DFT results

When Zr<sub>3</sub>Zn<sub>2</sub>Ga (Cmmm) is calculated with r2SCAN, the ε<sub>2</sub>^inter(0.5 eV) is 56, the ε<sub>2</sub>^inter(0.75 eV) is 47, the ε<sub>2</sub>^inter(1 eV) is 39, the ε<sub>2</sub>^inter(1.25 eV) is 27, the ε<sub>2</sub>^inter(1.5 eV) is 21 and the ε<sub>2</sub>^inter(2 eV) is 18.

When SrYAgTe<sub>3</sub> (P2<sub>1</sub>/m) is calculated with HSE06, the calculated minimum direct band gap is 1.30 eV, the calculated energy gap including spin-orbit interaction is 1.04 eV and the calculated lowest direct bandgap including spin-orbit interaction is 1.11 eV.